Calculated properties

According to r2SCAN's harmonic phonons, and in part a learned potential's expansion of a structure that it relaxed and DFT didn't, ZrPbO4 in Cmmm has a zero-point renormalisation (ZPR) of the bandgap using r2SCAN phonons of -336 meV, a band gap renormalization at 300 K relative to the static lattice (r2SCAN phonons) of -394 meV and a slope of Eg(T) near 300 K with phonons from r2SCAN of -0.415 meV/K. At the r2SCAN's harmonic phonons, and in part a learned potential's expansion of a structure that it relaxed and DFT didn't level, Ca2Si5N8 in Cc shows a zero-point renormalisation (ZPR) of the bandgap using r2SCAN phonons of -477 meV, a band gap renormalization at 300 K relative to the static lattice (r2SCAN phonons) of -567 meV and a slope of Eg(T) near 300 K with phonons from r2SCAN of -0.545 meV/K.